With r2SCAN-D4//ωB97X-D3(BJ), we obtain for gaseous SOBr⁻ (triplet, anion of: bromooxosulfur) (remark: a ground state's spin is unsure) a triplet-to-singlet electronic energy change of 0.21 eV.
With B2GP-PLYP-D3(BJ)//ωB97X-D3(BJ), we obtain for gaseous WMe3⁺ (triplet, cation of: trimethyltungsten) (remark: the singlet is spin-contaminated, so the true gap may differ much; a ground state's spin is unsure) a triplet-to-singlet electronic energy change of 0.12 eV.